Calculated properties

bare (010) β-Ga2O3, N atom (in C4H12NSi; bonded to 2 C and Si, and to Ga of the surface) of reacted SiMe2(NMe2)2 (split into C4H12NSi (on Ga and O) and C2H6N (on Ga)), adsorption density 0.73 nm⁻² by PBEsol ΔSCF on r²SCAN+rVV10 geometries (remark: its lab check passed, but had no case like this; the surface is metastable, as it has a lower form; other products may be lower) → N 1s core-level binding energy (CLBE, from the surface's pre-adsorption vacuum level, aligned to one measured peak) 405.52 eV